First-principles data

Compound, Symmetry, System, Functional, Remark, Surface energy [J m⁻²]
yttrium hexaboride, "Pm-3m, No. 221", "(110) face, 11.5 Å thick", DFT (PBEsol), -, 2.93
La4YSn3, I4/mcm, "(101) surface, 13.9 Å film", DFT (PBEsol), -, 0.97
RhAuIn4, "P4/mmm, No. 123", "(101) face, 14.8 Å thick", BEEF-vdW, doubtful: it includes the strain energy of another functional's geometry, 0.62
GaAlAsSb, "Cm, No. 8", "(010) face, 5.3 Å thick", MS1, doubtful: it includes the strain energy of another functional's geometry, 0.20
RbAgInCl6, "C2, No. 5", "(100) face, 13.8 Å thick", PET-OMat-S (machine-learned potential), -, 0.08
Ca2AuGa, "Amm2, No. 38", "(010) face, 8.2 Å thick", r2SCAN+SOC, -, 0.78
CaMg5Se6, C2/m, "(010) surface, 5.9 Å film", DFT (PBEsol), -, 1.00
RuFeIrSi, "F-43m, No. 216", "(110) face, 6.2 Å thick", DFT (r2SCAN), -, 2.07
BaPd2Au, R-3m, "(11-20) surface, 11.6 Å film", DFT (r2SCAN), -, 0.93
TiTaMoAl, "P4mm, No. 99", "(110) face, 6.9 Å thick", rev-vdW-DF2, doubtful: it includes the strain energy of another functional's geometry, 2.45
Rb2NaRhF6, "Fm-3m, No. 225", "(110) face, 6.0 Å thick", DFT (PBEsol), -, 0.44
Sc3RhCo2Ge3, "Amm2, No. 38", "(010) face, 11.0 Å thick", r2SCAN+rVV10, -, 2.36
MnAlSi, "P4/nmm, No. 129", "(001) face, 22.8 Å thick", MACE-MPA-0 (machine-learned potential), -, 1.60
W2PtPd3, "Pmm2, No. 25", "(110) face, 6.8 Å thick", DFT (PBEsol), -, 2.34
CaPdZnGa, "R3m, No. 160", "(11-20) face, 6.5 Å thick", mBEEF, doubtful: it includes the strain energy of another functional's geometry, 0.98
HfPt3Pd4, Immm, "(010) surface, 8.0 Å film", TM, doubtful: it includes the strain energy of another functional's geometry, 2.39
Cs2GeBr6, "Fm-3m, No. 225", "(111) face, 12.3 Å thick", DFT (r2SCAN), -, 0.09
Ta2CoSi2, "C2/m, No. 12", "(100) face, 4.2 Å thick", hybrid DFT (HSE06), doubtful: it includes the strain energy of another functional's geometry, 2.74
actinium oxychloride, "P4/nmm, No. 129", "(100) face, 8.4 Å thick", hybrid DFT (HSE06), -, 0.66
MnFeAl2, "Cmcm, No. 63", "(110) face, 8.1 Å thick", DFT (r2SCAN), doubtful: it includes the strain energy of another functional's geometry, 1.61
Ni2CuAl3, "P4/mmm, No. 123", "(110) face, 6.1 Å thick", DFT (r2SCAN), -, 1.57
InGa3Al2As6, "C2, No. 5", "(100) face, 6.1 Å thick", PET-OMat-S (machine-learned potential), -, 0.64
HfPtNiIn, "F-43m, No. 216", "(110) face, 4.5 Å thick", DFT (r2SCAN), -, 1.43
Mg2Sc2Ir4B, "I4/mmm, No. 139", "(101) face, 9.4 Å thick", hybrid DFT (HSE06), doubtful: it includes the strain energy of another functional's geometry, 1.71
LaTa2Ru3, P4/mmm, "(110) surface, 4.4 Å film", PET-OMAD-S (machine-learned potential), -, 1.84
YPtSn, P-62m, "(10-10) surface, 6.4 Å film", DFT (LDA), doubtful: it includes the strain energy of another functional's geometry, 1.54
In2SnS, "I-42d, No. 122", "(110) face, 4.4 Å thick", MS0, doubtful: it includes the strain energy of another functional's geometry, 0.29
Sc2Ru3Al, "Cmmm, No. 65", "(100) face, 10.8 Å thick", DFT (PBEsol), -, 2.22
fluorite-type nickel disilicide, -, "(311) face, 19.5 Å thick", optPBE-vdW, doubtful: it includes the strain energy of another functional's geometry, 1.21
zirconium diselenide, "Pca2_1, No. 29", "(100) face, 10.0 Å thick", rev-vdW-DF2, doubtful: it includes the strain energy of another functional's geometry, 0.92
CaPd2Sb, "Pnma, No. 62", "(100) face, 11.3 Å thick", HISS, doubtful: it includes the strain energy of another functional's geometry, 1.10
MgCu3Zn2, "P6_3/mmc, No. 194", "(10-10) face, 10.8 Å thick", PET-OMat-S (machine-learned potential), -, 1.33